DFT results

compound  space group  theory  result
CuAlSn₂O₆  #1  r²SCAN+rVV10  formation energy per atom -2.0 eV atom⁻¹
Fr₄Sr₃CaBi₄  #6  r²SCAN+rVV10  modulus of rigidity (G) 11 GPa; Young's modulus E 28 GPa